Calculated properties

(001)-oriented Y₅Ta₂O₁₂ surface (No. 12) by r²SCAN → surface energy 1.2 J m-2
(10-10)-oriented Ti₂SiC surface (No. 194) by r²SCAN → surface energy 1.9 J m-2
(-111)-oriented Ag₄CuCd₇In₄Se₁₅At surface (No. 1) by r²SCAN → surface energy 0.4 J m-2
(0001)-oriented NaZr₆Co₃NiSiAs₆ surface (No. 156), spin-restricted by r²SCAN → surface energy 0.5 J m-2
(23-1)-oriented CsCdZn₃Ga₃Al₂Te₃Se₉ surface (No. 1) by r2SCAN+rVV10 (remark: perhaps lowered by a distortion) → surface energy 0.6 J m-2
(101)-oriented NaCa₁₁Mg₃₂Rh₁₆ surface (No. 99) by r²SCAN → surface energy 0.9 J m-2
(110)-oriented Y₃InN surface (No. 221) by r²SCAN → surface energy 1.5 J m-2
(110)-oriented TlCu₂O₄ surface (No. 88) by r2SCAN+U+rVV10 (remark: may be polar) → surface energy 1.5 J m-2
(10-12)-oriented Ni₄As₃P₂ surface (No. 187), spin-restricted by r²SCAN → surface energy 0.9 J m-2
(001)-oriented Hf₅Re₃Hg₃ surface (No. 107) by r²SCAN → surface energy 0.7 J m-2
(211)-oriented B20 ruthenium monosilicide surface by r²SCAN (remark: may be polar) → surface energy 2.5 J m-2
(110)-oriented Sr₂₃ZnZr₄O₃₂ surface (No. 8) by r²SCAN → surface energy 0.6 J m-2